Calculated properties

monoclinic HfO2 [P21/c], Cu on Hf's site, charge -2, 1 unpaired electron, Cu relaxed off the site by DFT (r2SCAN) => interatomic distance between Cu and the 4th nearest of the oxygen atoms neighboring it or its starting position 2.10 Å, longitudinal spring constant between copper and its 4th nearest oxygen atom among the neighbors of its relaxed and initial positions 1.2 eV/Å², interatomic distance between Cu and the 5th nearest of the oxygen atoms neighboring it or its starting position 2.76 Å, longitudinal spring constant between copper and its 5th nearest oxygen atom among the neighbors of its relaxed and initial positions -0.9 eV/Å², interatomic distance between Cu and the 6th nearest of the oxygen atoms neighboring it or its starting position 2.81 Å, longitudinal spring constant between copper and its 6th nearest oxygen atom among the neighbors of its relaxed and initial positions -0.9 eV/Å²